DFT results

SrFeRuO₆ (P312, trigonal)
functional: r2SCAN+U and HSE06
electronic dielectric constant: 6.57
ionic permittivity: 11.7
refraction index: 2.56
birefringence Δn: 0.976
reflectance in the transparent region below the gap: 0.192
αe: 18.3 Å³ per formula unit